Simulation summary

Formula	Symmetry	System	Method	Remark	Result
rhombohedral BaCa2(AsO4)2	R-3	-	r²SCAN	-	shear modulus 38 GPa; Young's modulus 99 GPa
tetragonal Ag2BeGeS4	I-4	-	the Wannier-Mott model (on r2SCAN's masses and permittivity)	by the Wannier-Mott model	calculated binding energy of the exciton that the optical gap counts 0.06 eV
perovskite SrIrO3	Pnma	-	r²SCAN	-	width of the clear window above the lowest plasmon 0.00 eV; width of the hyperbolic range of photon energy 0.00 eV; chroma C* 2; lightness L* 64.7; redness a* 1; yellowness b* 2
tetragonal Al2BiAs	I-42d	temperature: 300, mass of: Bi, mass: 121.8	Boltzmann equation in r2SCAN+rVV10, with Bi's mass set to 121.8	-	share of the lattice thermal conductivity that is tunnelling between modes at 300 K by the Boltzmann equation in r2SCAN, with one element's mass changed 0.55 %; share of the heat-carrying phonons' scattering that is by four-phonon collisions at 300 K by the Boltzmann equation in r2SCAN, with one element's mass changed 14.8 %; free path beyond which half of the heat is carried at 300 K by the Boltzmann equation in r2SCAN, with one element's mass changed 354.1 nm; lattice thermal conductivity along a at 300 K by the Boltzmann equation in r2SCAN, with one element's mass changed 29.11 W/(m K); lattice thermal conductivity along b at 300 K by the Boltzmann equation in r2SCAN, with one element's mass changed 29.11 W/(m K); lattice thermal conductivity along c at 300 K by the Boltzmann equation in r2SCAN, with one element's mass changed 25.30 W/(m K)
MgHg7Te8	F-43m	-	r2SCAN+rVV10	-	net magnetic moment 0.00 μB per atom
rhombohedral Al6MoO12	R-3	-	HSE06	-	calculated band gap 3.74 eV
Cr3Si-type V3Pt	-	-	r²SCAN	-	density 10.50 g/cm³; energy above competing phases -22 meV/atom; cohesive energy 5.39 eV/atom; states at Fermi level 1.06 per eV per atom
monoclinic Cd4SiSe6	Cc	-	r2SCAN+rVV10	-	lattice thermal conductivity along a at 300 K by the Boltzmann equation in r2SCAN 0.97 W/(m K); lattice thermal conductivity along b at 300 K by the Boltzmann equation in r2SCAN 0.83 W/(m K); lattice thermal conductivity along c at 300 K by the Boltzmann equation in r2SCAN 1.06 W/(m K); free path beyond which half of the heat is carried at 300 K by the Boltzmann equation in r2SCAN 71.4 nm; mean lattice thermal conductivity with one isotope of each element at 300 K by the Boltzmann equation in r2SCAN 0.97 W/(m K); share of the heat-carrying phonons' scattering that is by four-phonon collisions at 300 K by the Boltzmann equation in r2SCAN 23.0 %
orthorhombic ScCoSn	Pnma	-	r²SCAN	-	mean absorption of a small sphere in water from 400 to 700 nm 14.6 μm² per μm³
Sc4Ir2Pd	R-3m	-	first-order quasi-harmonic phonons in HSE06 (with r2SCAN's k-mesh correction)	-	volume at 300 K with vibrations by HSE06 19.03 Å³ per atom; share of the positive part of the expansion at 300 K that modes with a negative Grüneisen parameter cancel, by HSE06 0.00 %
rhombohedral Hg5Se4S	R3m	-	r2SCAN+rVV10	-	transmittance of daylight through a film 10 nm thick 47 %; plasmonic quality −ε1/ε2 at 1064 nm 0.00; reflectance at 1064 nm 29 %; contrast of the reflectance between polarisations at 1064 nm 0 points
tetragonal Sc4TiN5	I4/mmm	(1 1 0) facet	r²SCAN	-	surface energy 1.32 J/m²
monoclinic Fe5Co4Ge	C2/m	(3 1 -2) facet	r²SCAN	-	surface energy 2.41 J/m²
orthorhombic AgZnInTe3	C222	temperature: 300	r²SCAN	-	lattice thermal conductivity along c at 300 K by the Boltzmann equation in r2SCAN 2.31 W/(m K)
monoclinic Ag2CuRuO4	P2/m	temperature: 300, mass of: Ru, mass: 54.9	Boltzmann equation in r2SCAN+U, with Ru's mass set to 54.9	without scattering by spins	lattice thermal conductivity along b at 300 K by the Boltzmann equation in r2SCAN+U, with one element's mass changed 5.27 W/(m K); lattice thermal conductivity along c at 300 K by the Boltzmann equation in r2SCAN+U, with one element's mass changed 6.53 W/(m K)
monoclinic Ge3AsTe6	P21/m	-	r2SCAN+D4	-	net magnetic moment 0.00 μB per atom